Computed values

Q: What does r2SCAN meta-GGA give for Re on Si's site in alpha-quartz SiO2 in P3221?
A: The distance from the Re atom to its nearest neighbour, O (charge -1) is 1.93 Å, the displacement of the Re atom from the lattice site (charge -1) is 0.19 Å, the distance from the Re atom to its nearest neighbour, O (charge -2) is 1.85 Å and the displacement of the Re atom from the lattice site (charge -2) is 0.71 Å.